{"compound": "amorphous WO3 with one added Mg atom", "system": "charge state +2, averaged over the lowest-energy site in each cell", "method": "r²SCAN", "remark": "a learned potential made the glass", "Bader charge on the Mg atom [e]": 1.79, "M_tot [μ_B]": 0.0}